Computed values

r²SCAN+rVV10 on rev-vdW-DF2 geometries predicts that an ordered monolayer of the carboxylic acid C12H24O3 (R-COOH → RCOO* + ½ H2, R = 11-hydroxyundecyl) on clean gold (111) surface (3.92 molecules per nm², 2 per cell) (remark: this kind of calculation missed its lab check; such changes were mostly too negative; without the herringbone reconstruction) has a change in work function on coating of -0.24 eV.